Computed values

| Compound | Space group | Case | Theory | E(ε) − E(0) [meV per atom] | ⟨σ∥⟩ (tension positive) [GPa] |
|---|---|---|---|---|---|
| Ga4TeSe3 | P3m1 | -3% biaxial strain in the (0001) plane | PET-MAD-S 1.6+D3(BJ) (machine-learned potential) | 17.10 | -3.735 |